Calculated properties

Formula  Space group  System  Functional  Remark  Result
La-Ag-Al-Pb compound LaAg2AlPb  I4_1/amd  -  N12  -  electronic density of states near the Fermi level (within about 0.4 eV) 0.485 states/eV per atom
V2Co3NiSi6  R3m  -  r²SCAN  -  electronic density of states near the Fermi level (within about 0.4 eV) 0.394 states/eV per atom
Pt-Cu compound PtCu  Pmmn  -  GGA-PBEsol  -  electronic density of states near the Fermi level (within about 0.4 eV) 0.669 states/eV per atom; Hill shear modulus 53.73 GPa; E_Hill 148.9 GPa; ν_VRH 0.386; v_L (polycrystal) 4.269 km s⁻¹; aggregate shear-wave velocity V_S 1.838 km s⁻¹
Zr2Fe2GeSb  I-42d  -  HSE06  -  electronic density of states near the Fermi level (within about 0.4 eV) 0.240 states/eV per atom; electron spin polarization in an energy window around E_F -74.71 %; largest local spin magnetic moment μ_spin 2.240 Bohr magnetons
Cu-Ru-Ni-Al compound Cu4Ru2NiAl9  P4mm  -  BEEF-vdW  -  electronic density of states near the Fermi level (within about 0.4 eV) 0.295 states/eV per atom
B5AlP5As  P3m1  +3% uniaxial strain along [11-20]  SCAN  -  electronic density of states near the Fermi level (within about 0.4 eV) 0.038 states/eV per atom
La-Co-Rh-Pt compound LaCoRhPt3  Imma  -  vdW-DF-cx  not the ground state  electronic density of states near the Fermi level (within about 0.4 eV) 1.095 states/eV per atom; electron spin polarization in an energy window around E_F -26.44 %; largest local spin magnetic moment μ_spin 1.456 Bohr magnetons
Pt3Rh2Al  Cmmm  -  vdW-DF-cx  -  electronic density of states near the Fermi level (within about 0.4 eV) 1.114 states/eV per atom
Mo4SSe9Ti  P3m1  -  LDA  -  electronic density of states near the Fermi level (within about 0.4 eV) 0.554 states/eV per atom
GaInLaPd2Sc  Cm  -  r²SCAN-L  doubtful: the average over energy may be far from the value at the Fermi level itself, and can even change the other way  electronic density of states near the Fermi level (within about 0.4 eV) 0.709 states/eV per atom
Au2Sn2Te3 (gold tin telluride)  P2_1/c  on the lattice of Ag2Sn2Te3  GGA-PBEsol  -  electronic density of states near the Fermi level (within about 0.4 eV) 0.235 states/eV per atom
AlCu3GaHf2Ni  P3m1  +0.75% biaxial strain in the (0001) plane  vdW-DF-C09  -  electronic density of states near the Fermi level (within about 0.4 eV) 0.425 states/eV per atom
HfTi3Se8  C2/m  at 1.5 GPa  GFN1-xTB (tight binding)  doubtful: it relaxed to a cell whose proportions differ from the given one's by over 8%  electronic density of states near the Fermi level (within about 0.4 eV) 1.625 states/eV per atom
Lu3O8  P-62m  -  GGA-PBEsol  -  electronic density of states near the Fermi level (within about 0.4 eV) 0.979 states/eV per atom
Ni12AlP3 (nickel aluminum phosphide)  P4/mmm  +0.8% biaxial strain in the (100) plane  HISS  -  electronic density of states near the Fermi level (within about 0.4 eV) 0.357 states/eV per atom; energy difference ΔE with respect to the unstrained lattice 1.327 meV/atom; average in-plane stress (σ_xx + σ_yy)/2 (tensile > 0) 2.489 GPa
Nb2SeS  Fmm2  -  LDA  -  electronic density of states near the Fermi level (within about 0.4 eV) 0.673 states/eV per atom